Relaxed structures from a DFT study of these cases:
- interstitial N in Al8Mo3 (C2/m)
- interstitial N next to a vacancy of Al in Al8Mo3 (C2/m)
- interstitial N next to a vacancy of Mo in Al8Mo3 (C2/m)

They can include metastable forms and reference structures, such as a clean host or a free molecule. Learned potentials proposed many of the starting structures, and made any amorphous part.

A periodic cell (Al160Mo59N), relaxed in r2SCAN:
220
Lattice="-6.4852 9.0841 9.8463 6.4852 9.0841 -9.8463 -11.8624 9.0841 -9.8419" pbc="T T T"
Mo -6.894 18.168 -16.33
Al -5.035 16.351 -15.175
Al -3.025 14.536 -14.353
Al -7.614 16.351 -14.352
Al -7.616 19.984 -14.354
Mo -1.173 12.717 -13.196
Mo -5.76 14.536 -13.195
Mo -5.76 18.167 -13.195
Al -3.875 12.722 -12.577
Al -8.457 14.535 -12.578
Al -3.867 16.351 -12.577
Al -8.457 18.167 -12.578
Al -8.46 21.801 -12.576
Al -1.998 10.911 -11.601
Al -6.575 12.721 -11.609
Al -1.98 14.535 -11.618
Al -6.572 16.351 -11.609
Al -6.575 19.982 -11.609
Al -4.612 10.901 -10.73
Al -9.194 12.715 -10.729
Al -0.017 12.721 -10.73
Al -4.598 14.534 -10.736
Al -9.189 16.351 -10.727
Al -4.598 18.169 -10.736
Al -9.194 19.988 -10.729
Al -9.196 23.625 -10.731
Mo 1.904 10.876 -9.869
Mo -2.675 16.351 -9.864
Mo -2.7 9.085 -9.842
Mo -7.277 10.902 -9.841
Mo -11.858 12.714 -9.844
Mo -2.684 12.718 -9.842
Mo -7.265 14.537 -9.828
Mo -11.855 16.351 -9.839
Mo -7.265 18.166 -9.828
Mo -11.858 19.988 -9.844
Mo -7.277 21.801 -9.841
Mo -11.861 23.624 -9.841
Mo -11.861 27.247 -9.841
Al -5.361 9.086 -8.952
Al 3.803 9.085 -8.955
Al -9.945 10.897 -8.954
Al -0.768 10.88 -8.971
Al -5.353 12.707 -8.964
Al -9.942 14.537 -8.951
Al -0.765 14.548 -8.962
Al -5.327 16.351 -8.961
Al -9.942 18.166 -8.951
Al -5.353 19.995 -8.964
Al -9.945 21.806 -8.954
Al -9.94 25.435 -8.951
Al -7.975 9.084 -8.07
Al 1.194 9.078 -8.087
Al -12.563 10.894 -8.076
Al -3.393 10.897 -8.077
Al -7.993 12.714 -8.078
Al 1.202 12.701 -8.095
Al -12.565 14.531 -8.078
Al -3.379 14.534 -8.091
Al -7.965 16.351 -8.073
Al -12.565 18.172 -8.078
Al -3.379 18.169 -8.091
Al -7.993 19.988 -8.078
Al -12.563 21.809 -8.076
Al -7.975 23.619 -8.07
Al -12.57 25.435 -8.067
Al -1.487 12.694 -7.155
Al -6.091 14.512 -7.165
Al -6.091 18.191 -7.165
Al -6.094 7.267 -7.104
Al 3.084 7.267 -7.108
Al -10.678 9.083 -7.106
Al -1.509 9.082 -7.114
Al -6.094 10.905 -7.106
Al 3.082 10.895 -7.111
Al -10.677 12.716 -7.105
Al -10.675 16.351 -7.107
Al -1.507 16.351 -7.076
Al -10.677 19.987 -7.105
Al -6.094 21.798 -7.106
Al -10.678 23.62 -7.106
Mo -8.792 7.267 -6.488
Mo 0.38 7.267 -6.496
Mo -4.206 9.088 -6.483
Mo -8.789 10.903 -6.485
Mo 0.387 10.893 -6.498
Mo -13.377 12.713 -6.492
Mo -4.196 12.726 -6.486
Mo -8.773 14.547 -6.473
Mo 0.394 14.528 -6.502
Mo -13.378 16.351 -6.492
Mo -4.162 16.351 -6.495
Mo -8.773 18.156 -6.473
Mo -13.377 19.989 -6.492
Mo -4.196 19.977 -6.486
Mo -8.789 21.8 -6.485
Mo -13.379 23.619 -6.484
Al -2.315 14.447 -5.374
Al -2.315 18.255 -5.374
Al -6.931 5.446 -5.329
Al 2.238 5.451 -5.335
Al -2.349 7.267 -5.333
Al -6.931 9.088 -5.329
Al 2.238 9.083 -5.335
Al -11.524 10.897 -5.331
Al -2.345 10.905 -5.336
Al -6.943 12.72 -5.311
Al 2.243 12.715 -5.342
Al -11.529 14.533 -5.331
Al -6.974 16.351 -5.314
Al -11.529 18.17 -5.331
Al -6.943 19.982 -5.311
Al -11.524 21.806 -5.331
Al -0.204 16.351 -4.564
Al -0.34 5.447 -4.513
Al -4.928 7.267 -4.508
Al -9.51 9.083 -4.507
Al -0.34 9.088 -4.513
Al -4.932 10.918 -4.501
Al -9.528 12.704 -4.505
Al -0.332 12.696 -4.517
Al -4.924 14.423 -4.507
Al -14.097 14.527 -4.508
Al -9.542 16.351 -4.481
N -5.086 16.351 -4.517
Al -14.097 18.175 -4.508
Al -4.924 18.279 -4.507
Al -9.528 19.999 -4.505
Al -14.101 21.803 -4.508
Al -4.932 21.785 -4.501
Mo 1.517 3.631 -3.355
Mo -3.069 5.441 -3.353
Mo -7.651 7.267 -3.358
Mo 1.518 7.267 -3.354
Mo -3.069 9.094 -3.353
Mo 1.517 10.903 -3.355
Mo -12.25 12.714 -3.353
Mo -3.07 12.745 -3.351
Mo 1.516 14.542 -3.368
Mo -12.256 16.351 -3.354
Mo -12.25 19.989 -3.353
Mo -3.07 19.958 -3.351
Mo -7.659 10.901 -3.349
Mo -7.723 14.499 -3.335
Mo -7.723 18.204 -3.335
Al -1.186 14.569 -2.754
Al -5.884 16.351 -2.771
Al -1.186 18.134 -2.754
Al -1.179 3.629 -2.727
Al -5.765 5.445 -2.734
Al -1.181 7.267 -2.735
Al -5.765 9.089 -2.734
Al -10.36 10.896 -2.73
Al -1.179 10.905 -2.727
Al -5.774 12.732 -2.689
Al -10.375 14.526 -2.72
Al -14.94 16.351 -2.73
Al -10.375 18.176 -2.72
Al -14.945 19.986 -2.73
Al -5.774 19.971 -2.689
Al 0.701 1.809 -1.772
Al -3.882 3.622 -1.768
Al 0.705 5.45 -1.768
Al -3.881 7.267 -1.772
Al -8.465 9.084 -1.772
Al 0.705 9.085 -1.768
Al -3.882 10.913 -1.768
Al -8.483 12.707 -1.754
Al 0.701 12.726 -1.772
Al -13.062 14.533 -1.764
Al -3.813 14.659 -1.838
Al -8.512 16.351 -1.775
Al 0.666 16.351 -1.791
Al -3.813 18.044 -1.838
Al -13.062 18.17 -1.764
Al -1.923 1.792 -0.894
Al -1.915 5.447 -0.888
Al -6.497 7.267 -0.896
Al -1.915 9.087 -0.888
Al -6.502 10.898 -0.884
Al -11.097 12.718 -0.884
Al -1.923 12.742 -0.894
Al -6.499 14.546 -0.901
Al -11.106 16.351 -0.881
Al -15.681 18.162 -0.885
Al -6.499 18.157 -0.901
Al -1.886 16.351 -0.832
Mo -4.58 5.448 -0.002
Mo -4.58 9.087 -0.002
Mo -9.169 10.901 0.004
Mo -4.582 12.743 -0.022
Mo -9.186 14.534 0.004
Mo -13.767 16.351 0.002
Mo -4.603 16.351 -0.026
Al -2.664 3.62 0.877
Al -2.663 7.267 0.883
Al -7.25 9.071 0.884
Al -2.664 10.915 0.877
Al -7.254 12.738 0.876
Al -11.846 14.533 0.894
Al -2.682 14.534 0.891
Al -7.272 16.351 0.88
Al -5.279 7.267 1.763
Al -5.283 10.918 1.752
Al -9.878 12.722 1.77
Al -5.291 14.54 1.759
Al -9.884 16.351 1.773
Al -3.397 5.437 2.714
Al -3.397 9.098 2.714
Al -7.973 10.924 2.692
Al -3.403 12.724 2.735
Al -7.994 14.537 2.732
Mo -6.092 9.091 3.344
Mo -6.098 12.726 3.349
Mo -10.692 14.53 3.363
Al -4.187 7.267 4.486
Al -4.243 10.903 4.504
Al -8.83 12.714 4.511
Al -6.817 10.923 5.33
Mo -4.969 9.077 6.478

A periodic cell (Al160Mo59N), relaxed in r2SCAN:
220
Lattice="-6.4852 9.0841 9.8463 6.4852 9.0841 -9.8463 -11.8624 9.0841 -9.8419" pbc="T T T"
Mo -6.892 18.164 -16.344
Al -5.035 16.351 -15.181
Al -3.029 14.538 -14.355
Al -7.612 16.351 -14.36
Al -7.61 19.975 -14.359
Mo -1.179 12.726 -13.193
Mo -5.758 14.538 -13.198
Mo -5.758 18.165 -13.198
Al -3.873 12.724 -12.577
Al -8.456 14.537 -12.58
Al -3.873 16.351 -12.577
Al -8.456 18.165 -12.58
Al -8.444 21.789 -12.568
Al -1.991 10.906 -11.611
Al -6.57 12.722 -11.61
Al -1.991 14.539 -11.605
Al -6.576 16.351 -11.612
Al -6.57 19.98 -11.61
Al -4.607 10.901 -10.73
Al -9.19 12.722 -10.728
Al -0.026 12.735 -10.718
Al -4.607 14.539 -10.727
Al -9.194 16.351 -10.729
Al -4.607 18.164 -10.727
Al -9.19 19.98 -10.728
Al -9.196 23.63 -10.739
Mo 1.897 10.89 -9.868
Mo -2.691 9.085 -9.843
Mo -7.27 10.904 -9.84
Mo -2.688 12.721 -9.832
Mo -7.273 14.538 -9.835
Mo -2.692 16.351 -9.829
Mo -7.273 18.165 -9.835
Mo -7.27 21.799 -9.84
Al -5.36 9.082 -8.957
Al 3.812 9.072 -8.996
Al -9.942 10.898 -8.963
Al -0.77 10.892 -8.963
Al -5.363 12.715 -8.959
Al -9.95 14.533 -8.955
Al -9.95 18.169 -8.955
Al -5.363 19.988 -8.959
Al -9.942 21.805 -8.963
Al -9.948 25.435 -8.967
Al -0.78 14.561 -8.928
Al -5.359 16.351 -8.947
Al -7.986 9.081 -8.081
Al 1.203 9.078 -8.1
Al -12.569 10.894 -8.087
Al -3.398 10.895 -8.077
Al -7.989 12.715 -8.079
Al 1.195 12.714 -8.074
Al -12.568 14.532 -8.076
Al -3.408 14.539 -8.078
Al -7.993 16.351 -8.077
Al -12.568 18.171 -8.076
Al -3.408 18.164 -8.078
Al -7.989 19.988 -8.079
Al -12.569 21.809 -8.087
Al -7.986 23.621 -8.081
Al -12.554 25.435 -8.083
Al -6.095 7.267 -7.111
Al 3.094 7.267 -7.124
Al -10.678 9.08 -7.114
Al -1.505 9.079 -7.118
Al -6.097 10.893 -7.115
Al 3.084 10.888 -7.129
Al -10.683 12.712 -7.114
Al -1.499 12.7 -7.14
Al -6.114 14.526 -7.122
Al -10.683 16.351 -7.111
Al -6.114 18.177 -7.122
Al -10.683 19.991 -7.114
Al -6.097 21.81 -7.115
Al -10.678 23.623 -7.114
Al -1.53 16.351 -6.996
Mo -8.79 7.267 -6.488
Mo 0.388 7.267 -6.508
Mo -4.206 9.083 -6.487
Mo -8.791 10.899 -6.489
Mo 0.384 10.891 -6.496
Mo -13.378 12.709 -6.495
Mo -4.212 12.721 -6.486
Mo -8.794 14.534 -6.488
Mo 0.37 14.538 -6.454
Mo -13.378 16.351 -6.49
Mo -8.794 18.169 -6.488
Mo -13.378 19.993 -6.495
Mo -4.212 19.982 -6.487
Mo -8.791 21.804 -6.489
Mo -13.377 23.623 -6.497
Mo -4.226 16.351 -6.449
Al -2.411 14.433 -5.36
Al -2.411 18.27 -5.36
Al -6.937 5.454 -5.33
Al 2.243 5.454 -5.342
Al -2.349 7.267 -5.334
Al -6.937 9.081 -5.33
Al 2.243 9.081 -5.342
Al -11.522 10.894 -5.337
Al -2.346 10.887 -5.331
Al -6.955 12.699 -5.331
Al 2.254 12.698 -5.34
Al -11.522 14.531 -5.334
Al -6.933 16.351 -5.339
Al -11.522 18.172 -5.334
Al -6.955 20.004 -5.331
Al -11.522 21.809 -5.337
Al -0.334 5.453 -4.512
Al -4.927 7.267 -4.506
Al -9.515 9.081 -4.509
Al -0.334 9.082 -4.512
Al -4.934 10.893 -4.503
Al -9.524 12.713 -4.507
Al -0.319 12.679 -4.511
Al -14.092 14.524 -4.504
Al -4.96 14.476 -4.533
Al -9.526 16.351 -4.516
Al -0.205 16.351 -4.47
Al -14.092 18.179 -4.504
Al -4.96 18.227 -4.533
Al -9.524 19.99 -4.507
Al -14.095 21.811 -4.513
Al -4.934 21.81 -4.503
Mo 1.524 3.641 -3.356
Mo 1.518 7.267 -3.361
Mo 1.524 10.893 -3.356
Mo -12.24 12.712 -3.352
Mo -3.085 12.694 -3.352
Mo -7.664 14.53 -3.353
Mo 1.571 14.505 -3.365
Mo -12.235 16.351 -3.353
Mo -7.664 18.173 -3.353
Mo -12.24 19.991 -3.352
Mo -3.085 20.009 -3.352
Mo -3.072 5.452 -3.35
Mo -7.66 7.267 -3.346
Mo -3.072 9.082 -3.35
Mo -7.664 10.893 -3.347
N -1.406 16.351 -2.858
Al -1.175 14.467 -2.783
Al -1.175 18.236 -2.783
Al -1.178 3.637 -2.719
Al -5.775 5.455 -2.726
Al -1.182 7.267 -2.733
Al -5.775 9.079 -2.726
Al -10.358 10.895 -2.73
Al -1.178 10.897 -2.719
Al -5.771 12.698 -2.705
Al -10.36 14.531 -2.73
Al -14.929 16.351 -2.727
Al -5.871 16.351 -2.729
Al -10.36 18.172 -2.73
Al -14.929 19.998 -2.721
Al -5.771 20.005 -2.705
Al -3.884 14.615 -1.901
Al 0.589 16.351 -1.863
Al -3.884 18.088 -1.901
Al 0.719 1.814 -1.767
Al -3.886 3.646 -1.755
Al 0.705 5.453 -1.769
Al -3.886 7.267 -1.761
Al -8.476 9.08 -1.759
Al 0.705 9.082 -1.769
Al -3.886 10.889 -1.755
Al -8.476 12.713 -1.764
Al 0.719 12.72 -1.767
Al -13.06 14.533 -1.768
Al -8.495 16.351 -1.767
Al -13.06 18.17 -1.768
Al -1.932 1.797 -0.899
Al -1.917 5.455 -0.883
Al -6.507 7.267 -0.875
Al -1.917 9.079 -0.883
Al -6.511 10.883 -0.871
Al -11.092 12.717 -0.884
Al -1.932 12.738 -0.899
Al -6.501 14.524 -0.892
Al -11.096 16.351 -0.885
Al -1.887 16.351 -0.933
Al -15.682 18.157 -0.893
Al -6.501 18.179 -0.892
Mo -4.579 16.351 -0.071
Mo 0.001 3.634 -0.003
Mo -4.593 5.458 0.016
Mo 0 7.267 0
Mo -4.593 9.077 0.016
Mo -9.173 10.898 0.014
Mo 0.001 10.901 -0.003
Mo -4.588 12.729 -0.022
Mo -9.176 14.533 0.003
Mo 0.003 14.536 -0.008
Mo -13.758 16.351 0.002
Al -2.67 3.629 0.88
Al -2.673 7.267 0.895
Al -7.265 9.058 0.919
Al -2.67 10.905 0.88
Al -7.255 12.726 0.884
Al -11.845 14.537 0.889
Al -2.673 14.547 0.85
Al -7.262 16.351 0.875
Al -5.282 14.54 1.747
Al -5.29 7.267 1.803
Al -5.29 10.904 1.773
Al -9.883 12.724 1.769
Al -9.883 16.351 1.769
Al -3.401 5.441 2.733
Al -3.401 9.094 2.733
Al -7.984 10.919 2.707
Al -3.401 12.731 2.718
Al -7.99 14.539 2.729
Mo -6.115 9.08 3.393
Mo -6.101 12.727 3.35
Mo -10.691 14.536 3.359
Al -4.181 7.267 4.524
Al -4.231 10.921 4.506
Al -8.832 12.731 4.516
Al -6.804 10.94 5.336
Mo -4.915 9.114 6.481
Mo -6.482 9.083 9.838
